First-principles data

Crystal  Space group  System  Functional  Remark  Result
CH3CH2CH3* ⟶ CH3CH2CH2* + H* on the Si-terminated ZrSi2(021) surface (c < a < b)  -  -  rev-vdW-DF2  this method missed its lab check; the barrier may be too low, as DFT didn't follow the whole path  activation energy from the adsorbed reactant 1.29 eV; apparent activation energy relative to the gas-phase reactant 0.99 eV
CuAu-I ordered In0.5Ga0.5As  -  vacancy-Te pair (V_As–Te_As), In and Ga in alternate (001) planes (the real alloy is mostly random), charge 0, atom: Te with 2 Ga at 2.70 Å and 2 In at 2.81 to 3.43 Å, part of the defect  r²SCAN ΔSCF  such values missed their lab check, which had only other elements; one k-point can split like atoms by about 0.3 eV  Te 3d core-level binding energy shift relative to substitutional Te on the As site in charge state +1 -0.56 eV; initial-state contribution to the Te 3d core-level shift relative to substitutional Te on the As site in charge state +1 -0.55 eV; final-state contribution to the Te 3d core-level shift relative to Te on the As site in charge state +1 -0.01 eV
freestanding (111)-oriented nonpolar Pbcn HfO2 thin film with a thickness of 5 cation layers  -  planes indexed using lattice constants 4.9, 5.7, 5.2 Å, after adsorption of 1 HF on each face of the 48 Å² cell  r²SCAN+rVV10  not checked against measurements; it may have no barrier to the lower form; sensitive to the arrangement of H; only metastable  absolute value of the vacuum-level discontinuity across the film 0.00 eV
O vacancy with 2 N in place of 2 O beside it near the interface of amorphous HfO2 on amorphous In2O3  -  depth in a-HfO2 = 5.4 Å, relative to interface 1  r2SCAN  one site in one model; shallow levels aren't counted; involves a charge at which two N have bonded as N2 or its anion; the defect moves or rebonds away from this site  thermodynamically stable charge state for all Fermi levels in the gap of amorphous In2O3 6 e
amorphous In-Zn mixed oxide with a molar In-to-Zn ratio of 2:1  -  In atom (bonded to 5 O; 2.73 Å from the defect) at an O vacancy holding one H (charge +1; as H on metal; the missing O was bonded to 3 In and 1 Zn; nearest metals In at 2.1 Å, Zn at 2.4 Å, In at 2.6 Å, In at 2.7 Å and In at 3.0 Å)  HSE06 on r²SCAN geometries  such values missed their lab check, which had only other elements; a learned potential made the glass; includes a lasting rearrangement of the glass  C_Q (e²qQ/h) of ¹¹⁵In -372 MHz
hydroxylated monoclinic ZrO2(-111), with 4.5 bridging OH per nm²  -  O atom (bonded to H and O, and to Zr of the surface; donating an H bond to O) of intact adsorbed H2O2, coverage 0.75 per nm²  PBEsol ΔSCF on r²SCAN+rVV10 geometries  not checked against measurements; at best metastable, as a reacted form is lower; a bond of the surface opens; less sure, as electrons probably drifted into a level that the hole pulls down  BE(O 1s) − BE(O 1s of O bonded to H and O in gaseous H2O2) -2.93 eV
the reaction H2O2* → 2 OH* on Rh(111) precovered with 3.0 PF3 per nm²  -  1.01 nm² cell  RPBE//rev-vdW-DF2  -  activation energy from the adsorbed reactant 0.25 eV; reverse reaction barrier with respect to separately adsorbed products 2.60 eV
zircon-type ZrSiO4  -  substitutional Se on the O site (Se_O)  r²SCAN with HSE06 band edges  the host's gap may be too narrow  (3+/+) defect level above the top of the valence band 2.09 eV; (3+/+) defect level below the bottom of the conduction band 4.36 eV; (+/0) defect level above the top of the valence band 2.13 eV; donor ionization energy (+/0) 4.32 eV
Au(111) (clean surface)  -  ordered monolayer of the carboxylic acid C12H24O2 (R-COOH → RCOO* + ½ H2, R = undecyl), coverage 3.92 molecules nm⁻², 2 per surface cell  BEEF-vdW on rev-vdW-DF2 geometries  not checked against measurements; without the herringbone reconstruction  monolayer formation energy per molecule from the uncoated substrate and the vapor (negative values favorable) 0.06 eV; bare-substrate work function 5.39 eV
surface reaction CH3CHCH* → CH3CCH* + H* on aluminum-terminated D023-ZrAl3(110)  -  -  harmonic transition-state theory on RPBE//rev-vdW-DF2  -  log10 k_fwd (s⁻¹) at 200 °C 0.0; log10 k_fwd (s⁻¹) at 300 °C 2.2; log10 k_fwd (s⁻¹) at 400 °C 3.8; log10(k_rev/s⁻¹) at 300 °C, per site at unit coverages 3.9
ordered Hf0.5Zr0.5O2  Pc  vacancy-Ga pair (V_O–Ga_Hf), polar orthorhombic phase, Hf and Zr in alternate (001) planes, charge -2, spin 1/2, on the O site with 2 Hf and 1 Zr at a mean 2.11 Å, about C1 symmetry, nucleus: O with 1 Hf at 2.02 Å, 1 Ga at 2.04 Å and 1 Zr at 2.15 Å, 4.19 Å from the atom with the most spin  HSE06  -  p-orbital spin population in the atom's PAW sphere 0.006 electrons
shorted Hf0.5Zr0.5O2-based FeCAP (Pca21 phase, (001) orientation) with CoSi2(001) electrodes terminated by silicon  -  8 cation planes thick, ordered alloy, fluorite-type CoSi2 strained to fit the film, abrupt single-domain model, polarization counted from cubic fluorite, with 1 O added for each outermost cation at its top interface, polarized toward the top interface, planes counted from the interface that the polarization points away from  r²SCAN+rVV10  not checked against measurements; the electrode is strained by up to 5.1%; an electrode reconstructed  DOS at the Fermi level in cation layer 1 0.059 per eV per cation; DOS at the Fermi level in cation layer 2 0.0064 per eV per cation; DOS at the Fermi level in cation layer 3 0.00025 per eV per cation; DOS at the Fermi level in cation layer 4 2.1e-05 per eV per cation; DOS at the Fermi level in cation layer 5 8.7e-06 per eV per cation; DOS at the Fermi level in cation layer 6 9e-05 per eV per cation
Si(100)-(2×1), with one H on each dimer atom  -  O atom (in C6H14O3V; bonded to C and V; one of 2 alike) of the adsorbed product of the step Si-H* + VO(OiPr)3 → Si-VO(OiPr)2* + iPrOH, coverage 0.85 per nm²  HSE06 ΔSCF on r²SCAN+rVV10 geometries  not checked against measurements; the product may have lower forms; less sure, as electrons probably drifted into a level that the hole pulls down  core-level O 1s binding-energy shift (relative to O bonded to C and V in gaseous VO(OiPr)3) -0.71 eV
InGaZnO4 (amorphous, 6.9 surface OH per nm²)  -  Hf atom (in C6H16HfN2; bonded to 2 N, and to 3 O of the surface) of the adsorbed product of the step O-H* + O-Hf(NEtMe)3* → (O)2Hf(NEtMe)2* + HNEtMe (earlier: Hf(NEtMe)4 binds at O-H and loses NEtMe as HNEtMe), adsorbate coverage of 0.86 per nm²  HSE06 ΔSCF on r²SCAN+rVV10 geometries  not checked against measurements; one small patch, and a learned potential made the glass; the surface is metastable, as it has a lower form; the product may have lower forms; less sure for a transition metal in a compound  Hf 4f7/2 binding energy shift relative to Hf bonded to 4 N in gas-phase Hf(NEtMe)4 0.58 eV
gas-phase ion-pair formation e⁻ + Co(NMe2) → Co⁻ + NMe2⁺ (rearranged) + e⁻  -  -  r²SCAN-D4//ωB97X-D3(BJ)  not checked against measurements; a ground state's spin is unsure  thermochemical reaction threshold ΔE(0 K) 7.36 eV
MgZn3Se4  P-43m  H on Se's site, an ordered alloy  HSE06  -  nearest-neighbour H–Zn distance, charge state +1 1.72 angstrom; off-center displacement of H (charge state +1) 0.84 angstrom; nearest-neighbour H–Zn distance, charge state -1 1.63 angstrom; off-center displacement of H (charge state -1) 1.30 angstrom